Computed values

r2SCAN on r2SCAN+rVV10 geometries predicts that a surface Hf atom (bonded to 5 O, and to Cl of the adsorbate; 0.6 Å below the adsorbate-free surface's top heavy atom) beside intact adsorbed ZrCl4 on HfO₂(001) (monoclinic, clean surface) (coverage 0.95 per nm²) (remark: the surface is metastable, as it has a lower form; partly dissociated, with a bond stretched by over 18%; a bond of the surface opens) has a Q_Bader of Hf (ground state) of 2.60 e and a Q_Bader of Hf (final state, incl. core-hole charge) of 2.72 e.